DFT results

ordered Mg0.75Zn0.25S (P-43m) by r²SCAN => static dielectric constant 6.8